DFT results

At the HSE06 level, CuAl2-type AgIn2 (under uniaxial strain of +1.5% in the [110] direction) (remark: doubtful: the k-mesh, or the interpolation on it, may be too coarse) shows an elastic strain energy of -0.213 meV per atom and a uniaxial stress (tension positive) of -0.131 GPa.